First-principles data

With r²SCAN+rVV10, we obtain for amorphous 25.9Al2O3–51.9TiO2–22.2La2O3 (mol%) (remark: a learned potential made the glass) a gravimetric density of 4.542 g/cc, an elastic modulus of 100.899 GPa, an average coordination number of the cations of 5.626, an average bond length of 2.121 Å and an energy of formation from the elements of -3.452 eV atom⁻¹. Calculations on amorphous Si26As14Te48S12 with r²SCAN+rVV10 (remark: a learned potential made the glass) yield a harmonic specific heat at 500 K of 0.290 kJ/(kg K) and a harmonic specific heat at 600 K of 0.293 kJ/(kg K). With r²SCAN+rVV10, we obtain for amorphous 55.1PbO–23.2Nb2O5–21.7Bi2O3 (mol%) (remark: a learned potential made the glass) a κ_min (Cahill-Pohl, 300 K) of 0.44 W/mK, a Cahill-Pohl lower limit to the thermal conductivity at high T of 0.45 W/mK, a longitudinal sound velocity v_l of 2.66 km s⁻¹ and a shear sound velocity of 1.44 km s⁻¹. With r²SCAN+rVV10, we obtain for amorphous Ge25Se55Te20 (remark: a learned potential made the glass; this method failed its lab check; its conductivities tend to be low) a thermal conductivity at 300 K from Allen-Feldman theory of 0.130 W/mK and a D_th at 300 K of 0.108 mm²/s.